Simulation summary

Mo₂Nb₂CN in P3m1, #156; HSE06; DOS within ~0.2 eV of E_F 0.402 states/eV per atom
PbTiGeO₅ in C2/c, #15, under 4 GPa; PBEsol; optical transition energy (median) 5.915 eV
Ag₂ZnSiSSe₃ in Cm, #8; PBEsol; E_form -0.36 eV atom⁻¹
CH₃Cl in Cmc2₁, #36; AFQMC; cohesive energy 3.501 eV atom⁻¹
Rb2UO4 in I4/mmm; HSE06; theoretical lowest direct band-gap energy E_dir 4.020 eV; harmonic average of the effective mass of holes over crystal directions 2.722 mₑ
MoW₆ in C2/m, #12, under 6 GPa; WC; DOS within ~0.2 eV of E_F 0.487 states/eV per atom
Pd₃NiGe₄ in Pm, #6; MACE-MPA-0 (machine-learned potential) (remark: without LO-TO splitting); highest phonon wavenumber at q = 0 (without LO–TO splitting) 224 cm⁻¹
Mg₃Cu₂In₂ in R3̄m, #166; MACE-MPA-0 (machine-learned potential); E_form -0.06 eV atom⁻¹